Calculated properties

largely disordered MoTl on top of amorphous ZrO2, with 4.5 O/nm² at the interface was studied in DFT-r2SCAN (remark: a learned potential made the glass; this method failed its lab check), where its effective gate work function φm,eff equals 4.557 eV.
Nb3Tl on amorphous SiO2 was studied in DFT-r2SCAN (remark: a learned potential made the glass), where its effective gate work function φm,eff equals 4.038 eV, its workfunction of the detached gate metal equals 4.071 eV and its unrelaxed Wad equals 0.737 J/m2.
Within DFT-r2SCAN, crystalline RhTa on top of amorphous Al2O3 (remark: a learned potential made the glass; this method failed its lab check) is found to have an effective gate work function φm,eff of 4.276 eV.
crystalline Ni3Ir on top of amorphous Al2O3, with 4.5 O/nm² at the interface was studied in DFT-r2SCAN (remark: a learned potential made the glass; this method failed its lab check), where its effective gate work function φm,eff equals 5.783 eV.
Within DFT-r2SCAN, crystalline AlIr on top of amorphous HfO2, with 2 O/nm² at the interface (remark: a learned potential made the glass; this method failed its lab check) is found to have an effective gate work function φm,eff of 4.201 eV.
Hf3Mo on top of amorphous HfO2 was studied in DFT-r2SCAN (remark: a learned potential made the glass; this method failed a lab check: effective work function on HfO₂), where its effective gate work function φm,eff equals 3.510 eV.
crystalline Hf3NbN4 on amorphous HfSiO4 was studied in DFT-r2SCAN (remark: a learned potential made the glass; this method failed its lab check), where its effective gate work function φm,eff equals 4.855 eV.
Ti3Pt on top of amorphous SiO2 was studied in DFT-r2SCAN (remark: a learned potential made the glass), where its effective gate work function φm,eff equals 3.664 eV and its workfunction of the detached gate metal equals 3.513 eV.
Within DFT-r2SCAN, CoSn on top of amorphous HfSiO4 (remark: a learned potential made the glass; this method failed a lab check: effective work function on HfO₂) is found to have an effective gate work function φm,eff of 4.555 eV.
crystalline RuTc on top of amorphous Al2O3, with 2 O/nm² at the interface was studied in DFT-r2SCAN (remark: a learned potential made the glass; this method failed its lab check), where its effective gate work function φm,eff equals 4.808 eV.
Within DFT-r2SCAN, Ca on amorphous SiO2 (remark: a learned potential made the glass) is found to have an effective gate work function φm,eff of 3.019 eV and a workfunction of the detached gate metal of 2.772 eV.
Within DFT-r2SCAN, GaTi on amorphous Al2O3 (remark: a learned potential made the glass; this method failed a lab check: effective work function on HfO₂) is found to have an effective gate work function φm,eff of 4.045 eV.
Within DFT-r2SCAN, largely disordered Sc3Nb on top of amorphous Al2O3, with 2 O/nm² at the interface (remark: a learned potential made the glass; this method failed its lab check) is found to have an effective gate work function φm,eff of 3.089 eV.
Within DFT-r2SCAN, largely disordered LuRh on top of amorphous HfO2, with 4.5 O/nm² at the interface (remark: a learned potential made the glass; this method failed its lab check) is found to have an effective gate work function φm,eff of 3.795 eV.
crystalline VN on top of amorphous Al2O3, with 4.5 O/nm² at the interface was studied in DFT-r2SCAN (remark: a learned potential made the glass; this method failed its lab check), where its effective gate work function φm,eff equals 5.719 eV.
Within DFT-r2SCAN, largely disordered AlBe on amorphous ZrO2 with 7 O/nm² between them (remark: a learned potential made the glass; this method failed its lab check) is found to have an effective gate work function φm,eff of 3.334 eV.
crystalline Pd3Pt on top of amorphous HfO2, with 7 O/nm² at the interface was studied in DFT-r2SCAN (remark: a learned potential made the glass; this method failed its lab check), where its effective gate work function φm,eff equals 6.551 eV.
Within DFT-r2SCAN, CoSi on top of amorphous ZrO2 (remark: a learned potential made the glass; this method failed a lab check: effective work function on HfO₂) is found to have an effective gate work function φm,eff of 4.110 eV.
Within DFT-r2SCAN, crystalline Pt3W on amorphous Al2O3 with 4.5 O/nm² between them (remark: a learned potential made the glass; this method failed its lab check) is found to have an effective gate work function φm,eff of 6.090 eV.
largely disordered Ba3Zr on top of amorphous ZrO2, with 2 O/nm² at the interface was studied in DFT-r2SCAN (remark: a learned potential made the glass; this method failed its lab check), where its effective gate work function φm,eff equals 3.650 eV.
Within DFT-r2SCAN, largely disordered Zr3Ir on amorphous Al2O3 with 4.5 O/nm² between them (remark: a learned potential made the glass; this method failed its lab check) is found to have an effective gate work function φm,eff of 3.535 eV.
Within DFT-r2SCAN, crystalline W3Ta on top of amorphous ZrO2, with 7 O/nm² at the interface (remark: a learned potential made the glass; this method failed its lab check) is found to have an effective gate work function φm,eff of 4.228 eV.
Within DFT-r2SCAN, largely disordered AlLu on top of amorphous HfO2, with 4.5 O/nm² at the interface (remark: a learned potential made the glass; this method failed its lab check) is found to have an effective gate work function φm,eff of 3.355 eV.
largely disordered Sr on amorphous Al2O3 with 2 O/nm² between them was studied in DFT-r2SCAN (remark: a learned potential made the glass; this method failed its lab check), where its effective gate work function φm,eff equals 3.181 eV.
Re3W on top of amorphous ZrO2 was studied in DFT-r2SCAN (remark: a learned potential made the glass; this method failed a lab check: effective work function on HfO₂), where its effective gate work function φm,eff equals 4.282 eV.
crystalline TiWN2 on top of amorphous Al2O3, with 4.5 O/nm² at the interface was studied in DFT-r2SCAN (remark: a learned potential made the glass; this method failed its lab check), where its effective gate work function φm,eff equals 5.072 eV.
Within DFT-r2SCAN, Y3Al on top of amorphous SiO2 (remark: a learned potential made the glass) is found to have an effective gate work function φm,eff of 3.489 eV and a workfunction of the detached gate metal of 2.901 eV.
Within DFT-r2SCAN, Ir3Y on amorphous HfO2 (remark: a learned potential made the glass; this method failed a lab check: effective work function on HfO₂) is found to have an effective gate work function φm,eff of 3.985 eV.
Within DFT-r2SCAN, largely disordered Ta3Ba on top of amorphous HfO2 (remark: a learned potential made the glass; this method failed its lab check) is found to have an effective gate work function φm,eff of 3.373 eV.
Within DFT-r2SCAN, crystalline HfNbC2 on top of amorphous Al2O3, with 4.5 O/nm² at the interface (remark: a learned potential made the glass; this method failed its lab check) is found to have an effective gate work function φm,eff of 3.898 eV.
Within DFT-r2SCAN, Ta3Ca on top of amorphous Al2O3 (remark: a learned potential made the glass; this method failed a lab check: effective work function on HfO₂) is found to have an effective gate work function φm,eff of 3.261 eV.
Within DFT-r2SCAN, crystalline MoAlC2 on top of amorphous HfO2, with 7 O/nm² at the interface (remark: a learned potential made the glass; this method failed its lab check) is found to have an effective gate work function φm,eff of 4.153 eV.